DFT results

[r2SCAN on r2SCAN+rVV10 geometries] clean (101̄0) surface of wurtzite ZnO, Cl atom (in Cl3Si; bonded to Si, and to Zn of the surface) of the adsorbed product of the step SiCl3* → SiCl2* + Cl* (earlier: Si2Cl6 dissociates at its bond to SiCl3; SiCl3 = trichlorosilyl), adsorbate coverage of 0.75 per nm² (remark: the product may have lower forms): Bader charge on Cl in the ground state = -0.69 e, Bader charge of Cl with the core hole (hole charge included) = -0.01 e, increase in the adsorbate's Bader electron population with the core hole (an overestimate of the charge transfer) = 0.27
[r2SCAN on r2SCAN+rVV10 geometries] clean (100) surface of TiN, Cl atom (bonded to Si) of intact adsorbed SiH3Cl, adsorbate coverage of 0.86 per nm² (remark: at best metastable, as a reacted form is lower): Bader charge on Cl in the ground state = -0.78 e
[r2SCAN on r2SCAN+rVV10 geometries] clean (101̄0) surface of AlN, Cl atom (bonded to Al of the surface) of reacted Si2Cl6 (split into Cl4Si2 (on Al and N) and 2 × Cl (on Al)), adsorbate coverage of 1.08 per nm² (remark: other products may be lower): Bader charge on Cl in the ground state = -0.83 e, Bader charge of Cl with the core hole (hole charge included) = -0.02 e, increase in the adsorbate's Bader electron population with the core hole (an overestimate of the charge transfer) = 0.16
[r2SCAN on r2SCAN+rVV10 geometries] Si(100)-(2×1):F with F–Si–Si–F dimers, Cl atom (bonded to Ta; Cl-Ta 2.23 Å) of intact adsorbed TaCl5, adsorbate coverage of 0.85 per nm² (remark: less sure, as electrons probably drifted into a level that the hole pulls down): Bader charge of Cl with the core hole (hole charge included) = 0.15 e, increase in the adsorbate's Bader electron population with the core hole (an overestimate of the charge transfer) = 0.19
[r2SCAN on r2SCAN+rVV10 geometries] Si0.5Ge0.5(100)-(2×1), with one Cl on each dimer atom, surface Cl atom (bonded to Mo of the adsorbate; 0.8 Å below the adsorbate-free surface's top heavy atom) beside reacted MoO2Cl2 (turned into Cl3MoO2 (with Cl from the slab, on Si)), coverage 0.82 per nm² (remark: one random arrangement of the alloy; other products may be lower): Bader charge on Cl in the ground state = -0.55 e
[r²SCAN] IrO₂ in #136, chlorine interstitial, minimum-energy configuration, Cl_O plus kicked-out O, Cl coordination 3 Ir + 2 O, off-lattice host O: Cl Bader charge = -0.31 e, Cl Bader volume = 15.0 Å3
[r2SCAN on r2SCAN+rVV10 geometries] pristine (0001) facet of hexagonal-phase La₂O₃, Cl atom (bonded to 2 La of the surface) of reacted SiHCl3 (split into Cl2HSi (on La and O) and Cl (on La)), adsorbate coverage of 0.83 per nm² (remark: other products may be lower; a little less sure, as it converged slowly): Bader charge of Cl with the core hole (hole charge included) = 0.00 e, increase in the adsorbate's Bader electron population with the core hole (an overestimate of the charge transfer) = 0.18